According to r2SCAN, Ge segregated at the Σ9 (221)[11̄0] symmetric tilt grain boundary in bcc Mo (Γ = 1/0.89 atoms/nm²) (remark: only its sign was checked against measurements) has a Rice-Wang change in the work of separation per solute atom (negative if embrittling) (solute at its most stable site on either fracture surface) of -0.84 eV and a change in the work of separation per area (solute at its most stable site on either fracture surface) of -0.15 J/m².